Simulation summary

Within ωB97M-V with measured sublimation enthalpies, the reaction Ni(tmeda)Cl2(g) + chd(g) → Ni(s) + tmeda(g) + C6H6(g) + 2 HCl(g) (chd: 1,3-cyclohexadiene, tmeda: tetramethylethylenediamine) (remark: this method missed its lab check) is found to have a ΔH_rxn(298 K) of 0.91 eV.
Within r2SCAN molecular dynamics, one impact of a neutral 25 eV Ar atom on Si(100)-(2×1)-H (one per dimer atom) with 6.8 Cl per nm² in place of H (normally incident, aimed 1.95 Å from Cl at height 1.9 Å and 1.23 Å from Si at depth 2.5 Å, substrate temperature 0 K, depths relative to the highest substrate atom, negative above it) (remark: one trajectory, not a mean) is found to have a net potential-energy increase ΔE_p after 670.3 fs of 8.03 eV.
K at an interstitial site neighboring an Al-on-Si substitution in quartz (silicon dioxide) [#154] (charge +1, spin 1/2, about C1 symmetry, nucleus: Si with 4 O at 1.59 to 1.67 Å, 1.67 Å from the atom with the most spin) was studied in r2SCAN on HSE06 geometries (remark: HSE06, which gave the structure, may spread the hole too far; the isotropic part lacks core polarization), where its ²⁹Si isotropic hyperfine coupling constant equals 21.9 MHz and its axial spin-dipolar term b of the ²⁹Si A-tensor (A∥ = a_iso + 2b) equals -0.59 MHz.
Within HSE06-D3(BJ)//r2SCAN+rVV10, the reaction GaI* + F* + SiI4(g) → GaI2* + SiFI3(g) at the added Ga atom (originally bonded to 6 F) on GaF₃(01-12) with one added GaF₃ unit (lateral cell area of 2.01 nm²) (remark: not checked against measurements) is found to have a ligand uptake energy (negative = exothermic) of -0.95 eV.